Calculated properties

- reaction ScBr3* + Si* → ScBr2* + SiBr* on Sc/Si-terminated ScSi(010) (axes c < a < b): RPBE//rev-vdW-DF2 E_act vs. separately adsorbed reactants 1.84 eV
- amorphous mixed oxide of indium, gallium and zinc in the atomic proportions 4:2:3, O atom (bonded to 3 In; 3.66 Å from the defect) at an O vacancy with one H 2.7 Å away (charge -1; as H on metal; the missing O was bonded to 1 In, 1 Ga and 1 Zn; the metals nearest to the vacant site are Zn at 1.8 Å, In at 1.8 Å, In at 2.8 Å, In at 2.9 Å and Ga at 3.1 Å): HSE06 on r2SCAN geometries (remark: such values missed their lab check; a learned potential made the glass; metals trap two of the electrons, and in HSE06 such forms are almost never as stable as charge +1; the sign means little, as η is near 1) C_Q (e²qQ/h) of ¹⁷O -4.28 MHz
- ditantalum nitride (space group P3̄1m), bismuth diffusion via vacancies, on Ta's site, paired with a vacancy of Ta, rich limits set by the pure elements or spontaneous vacancies, ignoring other compounds: optB86b-vdW on r2SCAN geometries (remark: the same calculation in r2SCAN missed its lab check; diffusion in real samples may be far faster) Ea for diffusion, equilibrium cv, Ta-rich 5.39 eV, Ea for diffusion, equilibrium cv, N-rich 3.84 eV
- surface reaction CH₃OH_ads → CH₂OH_ads + H_ads on Rh(211) with 2.8 × 10¹⁴ cm⁻² of preadsorbed CH₂CHCH₂, 1.07 nm² cell: r2SCAN+rVV10//rev-vdW-DF2 (remark: the same calculation in rev-vdW-DF2 missed its lab check on clean surfaces' barriers; any barrier to entering the layer is left out; the slab's lower magnetic state isn't used) ETS relative to the gas-phase reactant -0.11 eV
- Br/Si(100) at a coverage of 8.5 nm⁻² (substrate initially bare with p(2×2) buckled dimers), recoil ejection of Br from the surface, kick along the outward normal to the Br atom, which has 1 Br-Si bond to the surface and is outermost, 1.18 nm² cell at 0 K: r2SCAN (remark: Bader's method divides the host's own bonds unreliably) average net atomic charge (Bader) per Si atom bonded to it before the recoil is applied 1.78 e
- thermal ALD of Pt on Pt(111) from Pt(MeCp)(CH3)3, then CH3CH2I, then H2, doses: 10 Pa for 2 s then 100 Pa for 10 s then 100 Pa for 10 s, with 5 s purges: a mean-field microkinetic model on r2SCAN+rVV10//rev-vdW-DF2 (worse than guessing on published processes) (remark: this model missed its lab check; the model has no sink for the precursor's carbon, so any that stays limits growth; no sign that the precursor is stable) upper temperature limit of the ALD window (scanned from 50 to 400 °C) 400 °C
- aluminum nitride, Zr_Al–V_N complex, charge -2: r2SCAN (remark: the vacancy's electrons may be shared out unevenly) Al Bader charge (one atom, 2.1 Å from the defect center) 1.50 e, average Bader charge of 2 Al atoms 2.2 Å from the defect center 1.48 e, N Bader charge (one atom, 2.6 Å from the defect center) -2.30 e, average Bader charge of 2 N atoms 2.7 Å from the defect center -2.28 e, Al Bader charge (one atom, 2.8 Å from the defect center) 2.38 e, N Bader charge (one atom, 2.9 Å from the defect center) -2.42 e
- transition state of the gas-phase protolysis SiH3N(CH3)2 + (CH3)3CNH2 → SiH2(N(CH3)2)(NHC(CH3)3) + H2, singlet path: ωB97X-D3(BJ) imaginary frequency ν‡ (absolute value) 1447 cm⁻¹, additional inter-reactant Si–H bond distance 1.93 Å, Mayer bond order of the additional Si–H bond between the two reactants 0.17, Hirshfeld charge of the first reactant fragment -0.16 e
- Rh₂Si (space group Pnma), Co2Si-type structure, axes b < a < c, in shear on (010) along [001], other stresses relaxed: PBEsol (remark: the same calculation in r2SCAN missed its lab check; the functionals may not fail in the same way) ideal shear strength τ_max (first peak of true stress vs. strain) 11.0 GPa
- PZT 50/50 (space group R3m), Crᵢ: HSE06 minimum Cr–O interatomic distance in charge state +5 1.71 Å, minimum Cr–O interatomic distance in charge state +1 1.99 Å, minimum Cr–O interatomic distance in charge state 0 1.98 Å
- O vacancy near the interface of monoclinic HfO₂(001) on amorphous SiO₂, 0.8 Å into the monoclinic HfO2 from interface 2, total charge 0, reaction: among the atoms of the O vacancy + H2, a step that forms Hf-H: RPBE (remark: one path at one site in one model; a more direct path may be much lower; the start was held apart, and is no minimum; a doubtful saddle; no saddle lies above both ends; not checked against measurements) Ea,fwd 0.00 eV
- amorphous Ga-Zn oxide (Ga:Zn = 1:2), Zn atom (bonded to 4 O; 2.87 Å from the defect) at interstitial H (charge -1; as H on metal; nearest metals Ga at 1.7 Å, Zn at 1.7 Å, Ga at 2.6 Å, Zn at 2.9 Å and Zn at 3.3 Å): HSE06 on r2SCAN geometries (remark: such values missed their lab check; a learned potential made the glass; usually not the lowest form at this charge) ⁶⁷Zn quadrupole coupling C_Q (eQV_zz/h) -13.5 MHz
- monoclinic ZrO2 (space group P21/c), Mg on Zr's site next to Ta on Zr's site, charge -2, spin 1/2, about C1 symmetry, nucleus: O with 3 Zr at 2.13 to 2.27 Å and 1 Ta at 2.19 Å, 2.19 Å from the atom with the most spin: HSE06 principal component of A(¹⁷O) with the smallest absolute value 3.70 MHz, principal component of A(¹⁷O) with the second-largest magnitude 5.35 MHz, principal component of A(¹⁷O) with the largest absolute value -7.03 MHz, core spin-polarisation contribution to A_iso(¹⁷O) 1.57 MHz
- Nb₄N₃ (space group I4/mmm), Na_Nb, the lowest of the inequivalent sites: RPBE on r2SCAN geometries (remark: not checked against measurements) solution energy of Na relative to bulk Na and bulk Nb 1.49 eV
- zirconium orthosilicate (space group I4₁/amd), V_O–V_O complex, charge +1, spin 1/2, about C2v symmetry, nucleus: Si with 4 O at 1.63 to 1.65 Å, 5.47 Å from the atom with the most spin, mean of 2 alike: PBEsol on HSE06 geometries (remark: the isotropic part lacks core polarization) isotropic hyperfine interaction with the ²⁹Si nucleus -12.8 MHz, axial spin-dipolar term b of the ²⁹Si A-tensor (A∥ = a_iso + 2b) -0.43 MHz
- amorphous In-Ga-Zn oxide (In:Ga:Zn = 2:1:2), In atom (with a share of the trapped electrons; neighbours O at 2.02, 2.06 and 2.16 Å; nearest metal Zn at 2.70 Å; 1.62 Å from the defect) at an O vacancy (charge 0; the missing O was bonded to 1 In, 1 Ga and 1 Zn; nearest metals Ga at 1.6 Å, In at 1.6 Å, Zn at 2.0 Å, In at 3.3 Å and Zn at 3.4 Å): r2SCAN (remark: a learned potential made the glass) additional s electron count in the atom's sphere compared with its defect-free value 0.09